First-principles data

Compound; Symmetry; System; Functional; Remark; Result
interstitial Sn in amorphous Ta50Si20N30; -; optimized from starting points in the largest free-volume pockets, avg. over sites; DFT (r2SCAN); "this method missed its lab check; a learned potential made the glass; an estimate, as the glass settled further at some sites; single hops understate the barrier to diffusion"; transition-state solution energy for the easiest hop, relative to bulk tin 3.71 eV
6-fold site of α-AlF3(01-12); -; reaction Al* + 3 F* + 2 PMe3(g) → Al vacancy + AlF3(PMe3)2(g) at a top Al atom (originally bonded to 6 F), A = 1.92 nm² per surface cell; r2SCAN+rVV10; not checked against measurements; overall reaction energy per removed atom 3.43 eV
gaseous Se(OEt); -; name: ethoxoselenium; binary-encounter-Bethe (BEB) theory on G0W0 levels//ωB97X-D3(BJ); not checked against measurements; E(σ_max) for electron-impact ionization 72 eV
zinc-blende AlP; F-43m, cubic; Na_{Al}, q = -2; HSE06 (partly with r2SCAN force constants) + T-matrix; "not checked against measurements; the defect's scattering is probably a little low; a charged defect's resonance can depend on the cell's size"; first (lowest) phonon-scattering resonance frequency, from phase shifts, whether sharp or broad 2.5 THz